First-principles data

With PET-OMAD-S (machine-learned potential), we obtain for AgAlGeS4 (space group I-4) (remark: without LO-TO splitting) a highest Γ-point phonon frequency of 428 1/cm.
With r2SCAN, we obtain for rhombohedral CHf2Sb (space group R-3m, No. 166) (on the lattice of Ti2CSb) a density of states within about 0.2 eV of the Fermi energy of 0.474 states/eV per atom, a ⟨vF⟩ of 5.715 10⁵ m/s, a directionally averaged bare plasma frequency of 5.565 eV, a basal-plane Drude plasma energy ħω_p of 6.199 eV, a Drude plasma energy ħω_p along the c axis of 4.004 eV and a directionally averaged resistivity–mean free path product of 10.35 10⁻¹⁶ Ω m².
Calculations on tetragonal AlSb (space group P42/mnm, No. 136) with HSE06 yield a calculated energy gap of 1.33 eV. Experiment gives AlSb (zincblende, F-43m) a band gap of 1.58 eV (300 K).
Calculations on monoclinic Cd3MgTe4 (space group C2/m, No. 12) with r2SCAN (remark: doubtful: the cells may differ in a second way, such as a distortion that only some of them made, so their differences needn't come from the stated change; without LO-TO splitting) yield a highest Γ-point phonon frequency of 216 1/cm.
Calculations on monoclinic AlBGaInSb4 (space group Pm, No. 6) with rev-vdW-DF2 yield a density of states within about 0.2 eV of the Fermi energy of 0.054 states/eV per atom.
Calculations on MgHf2Sn (space group P4/mmm) with r2SCAN (remark: without LO-TO splitting) yield a highest Γ-point phonon frequency of 268 1/cm.
With PET-MAD-S 1.6 (machine-learned potential), we obtain for K3ClBr2 (space group P-3m1) (at 1 GPa) an average volume per atom of 32.5 Å^3/atom.
Calculations on monoclinic Br2CdFTl (space group P21/m, No. 11) (-0.5% biaxial strain in the (001) plane) with r2SCAN+rVV10 yield a maximum distance from Br to its first-shell neighbors of 2.858 Å and a strain perpendicular to the (001) plane of 0.735 %.
Calculations on hexagonal B2Ga (space group P6/mmm, No. 191) with LDA yield an average volume per atom of 9.1 Å^3/atom.
With r2SCAN, we obtain for AuGaTe2 (space group I-42d) (on the lattice of AuInTe2) (remark: without LO-TO splitting) a highest Γ-point phonon frequency of 168 1/cm.
Calculations on BaZn2Al (space group R-3m) with PET-MAD-S 1.6 (machine-learned potential) yield an average volume per atom of 25.2 Å^3/atom.
With LDA, we obtain for tetragonal AgTi2 (space group I4/mmm, No. 139) a density of states within about 0.2 eV of the Fermi energy of 0.750 states/eV per atom and a ⟨vF⟩ of 3.207 10⁵ m/s.